Simulation summary

Compound & Symmetry & Theory & Conduction-band effective mass [m_0] \\
\hline
C$_{2}$CuN$_{3}$ & Cmcm & r2SCAN+D3(BJ) & 0.37 \\